DFT results

Formula & Space group & Case & Theory & Remark & Result \\
\hline
aqueous conversion of [Y(HSO4)(H2O)8]²⁺ (tricapped trigonal prismatic, singlet, ligand bound by 1 sulfuryl O, protonated at sulfuryl O) to [Y(HSO4)(H2O)7]²⁺ (dodecahedral, singlet, ligand bound by 1 sulfuryl O, protonated at sulfuryl O) & - & balanced by liquid water; ligand, in any protonation state: sulfate & LC-ωPBE-D3(BJ)/SMD//B3LYP-D4 with no outer waters & not checked against measurements & ΔG°(25 °C) -21.2 kJ mol⁻¹ \\
MgO & Fm-3m & Re on Mg's site, charge +3, spin 1, about D4h symmetry, nucleus: Mg with 6 O at 2.03 to 2.19 Å, 3.06 Å from the atom with the most spin, mean of 8 alike & r2SCAN on HSE06 geometries & the isotropic part lacks core polarization & ²⁵Mg isotropic hyperfine coupling constant -1.20 MHz; b(²⁵Mg) = (A∥ − a)/2 -0.19 MHz \\
zinc-blende InP & - & diffusion of interstitial gold, path: the lowest for long-range travel, charge +1 & HSE & a rival form or path lies close; the same calculation in r2SCAN missed its lab check & migration volume (positive if pressure raises the barrier) -2.4 Å^3; dE_m/dε for in-plane biaxial strain, (001) plane (ε > 0 in tension, min. over orientations) 5 meV/%; rate of change of the diffusion barrier with equibiaxial tensile strain in the (001) plane, highest value over orientations 12 meV/%; lower limit over orientations of the slope of hopping barrier versus tensile strain, uniaxial loading along [110] -17 meV/%; max. dE_m/dε over orientations (uniaxial stress ∥ [110], tensile ε > 0) 22 meV/% \\
SiO2 on the polar faces of GaN & - & O vacancy with added F (charge 0; spin moment 1 μB; 1.0 Å into the amorphous SiO2 from the interface at the Ga face (0001) of GaN; nearest its centre are F at 0.0 Å, Si at 1.7 Å and Ga at 2.1 Å) in a stack & PBEsol on HSE06 geometries & atoms' shifts narrowly missed their lab check; one small model of the interface & Si 2p ΔBE due to the defect (initial state, single atom, r = 1.7 Å from the defect centre) 0.74 eV; Ga 2p ΔBE due to the defect (initial state, single atom, r = 2.1 Å from the defect centre) 0.29 eV; O 1s ΔBE due to the defect (initial state, single atom, r = 2.5 Å from the defect centre) 0.18 eV; initial-state contribution to the defect-induced O 1s binding-energy shift ΔE$_{B}$, averaged over 2 atoms at a distance of 2.6 Å from the defect center 0.45 eV; N 1s ΔBE due to the defect (initial state, single atom, r = 2.8 Å from the defect centre) 0.35 eV; Ga 2p ΔBE due to the defect (initial state, single atom, r = 3.0 Å from the defect centre) -0.60 eV \\